DFT results

1. In3GaAlSb5 (R3m), +4.5% shear strain between [0001] and [1-100]: r2SCAN meta-GGA (remark: without LO-TO splitting) highest Γ-point phonon frequency 313 cm^-1
2. Ga2Al3N5 (R3m): GGA-PBEsol (remark: without LO-TO splitting) highest Γ-point phonon frequency 825 cm^-1
3. ScAuTe2 (R-3m): PET-OMat-S (machine-learned potential) (remark: without LO-TO splitting) highest Γ-point phonon frequency 235 cm^-1
4. V4InGaC2 (P-6m2): GGA-PBEsol (remark: without LO-TO splitting) highest Γ-point phonon frequency 712 cm^-1
5. Li2InAlSe2S2 (C2): HSE06 hybrid DFT (remark: without LO-TO splitting) highest Γ-point phonon frequency 445 cm^-1
6. MgTlBiCl6 (P312), biaxially strained by -1.2% in the (11-20) plane: r2SCAN meta-GGA (remark: without LO-TO splitting) highest Γ-point phonon frequency 271 cm^-1
7. Ti2Au (I4/mmm): GGA-PBEsol (remark: without LO-TO splitting) highest Γ-point phonon frequency 307 cm^-1
8. HfTiSe4 (P2/m), biaxially strained by -2% in the (100) plane: rVV10 (remark: without LO-TO splitting) highest Γ-point phonon frequency 262 cm^-1
9. Ba2Co2RhAuB4 (C222): PET-OMat-S (machine-learned potential) (remark: without LO-TO splitting) highest Γ-point phonon frequency 709 cm^-1
10. HfZrSe2Te2 (P-6m2): BEEF-vdW (remark: without LO-TO splitting) highest Γ-point phonon frequency 230 cm^-1
11. LaPtI (P-3m1): MACE-MPA-0+D3(BJ) (machine-learned potential) (remark: without LO-TO splitting) highest Γ-point phonon frequency 161 cm^-1
12. BaZnO2 (Cmcm), under 8 GPa pressure: rigid-ion Morse (force field) (remark: without LO-TO splitting) highest Γ-point phonon frequency 822 cm^-1